RPBE run on C at the asymmetric 35.4° grain boundary (1 -4 1)/(-11 -4 5) (Σ27) in bcc Mo, lowest arrangement found, 6.33 solute atoms per nm² (remark: not checked against measurements; the solute changed the boundary's structure) finished: segregation energy from its most stable site in bulk Mo (negative if bound) (mean per solute atom) = -1.98 eV